Calculated properties

| Compound | Case | Method | ΔEm for three-dimensional migration [eV] |
|---|---|---|---|
| zincblende gallium arsenide | vanadium hopping between interstitial positions, 2+ charge state, unpaired electrons: 3 | HSE06 hybrid DFT | 1.50 |